According to DFT-PBE, the (11-20) face of CdSnS3 [No. 148] (13.2 Å slab) has a mean nearest-neighbour distance of 2.503 Å, a vertical distance between the film's topmost and bottommost nuclei of 12.91 Å and a min. internuclear distance of 2.409 Å. At the DFT (r2SCAN) level, the (100) face of TaWN2 [No. 31] (7.6 Å slab) shows a work function φ of 3.68 eV. According to TPSS, Mg6SiSnGe [No. 44] has an enthalpy of formation of -0.20 eV per atom. According to PET-OMAD-S (machine-learned potential), the (110) face of B2 TiRu (8.7 Å slab) has a surface energy σ of 2.62 J m-2. According to RPBE, a neutral Mo-on-W antisite defect (MoW) in WMo3N4 [No. 187] (32 atoms per supercell) has a density of states within about 0.4 eV of the Fermi energy of 0.431 states/eV per atom. At the PET-MAD-S 1.6 (machine-learned potential) level, the (110) face of GaSb (gallium(III) antimonide) [No. 123] (8.7 Å slab) shows a surface energy σ of 0.44 J m-2. At the DFT-PBEsol level, a neutral Ir-on-Mn antisite defect (IrMn) in half-Heusler IrMnSb (24 atoms per supercell) shows an average outward relaxation of the first-neighbor shell around the defect of -0.029 Å and a maximum atomic displacement in the host lattice of 0.035 Å. According to DFT-PBEsol, Hf2Al [No. 140] has a density of states within about 0.4 eV of the Fermi energy of 0.976 states/eV per atom.